{"compound": "Ca2AsP5", "space_group": "Cm", "method": "LDA", "remark": "doubtful: it includes the strain energy of another functional's geometry", "ΔE_mix vs. C2/m CaAs3 and C2/m CaP3 [meV atom⁻¹]": 22.48}